Simulation summary

r2SCAN run on BaLaAu2Sn2 (P-3m1, trigonal) finished: colour CIELAB (L*) = 69, colour CIELAB (a*) = 6, colour CIELAB (b*) = 5, colour CIELAB (C*) = 8